According to r2SCAN+rVV10, Ba3La3ScTe8 (R-3m) has a formation energy of -1.84 eV per atom.
At the r2SCAN level, ZrIr5 (Cmmm) shows a formation energy of -0.47 eV per atom.
At the r2SCAN level, Ca4Mg3Ag (P4/mmm) shows a formation energy of -0.12 eV per atom.
At the r2SCAN+rVV10 level, Ba2ZnBi3 (Pmm2) shows a formation energy of -0.70 eV per atom.
According to r2SCAN+U, FrNiCoF6 (Imma) has a formation energy of -2.46 eV per atom.
According to r2SCAN, SrMg2CrN4 (Pmn2_1) has a formation energy of -0.90 eV per atom.
According to r2SCAN+U, MgCrF5 (Immm) has a formation energy of -3.30 eV per atom.
According to r2SCAN, Ti2Rh6H (Fm-3m) has a formation energy of -0.62 eV per atom.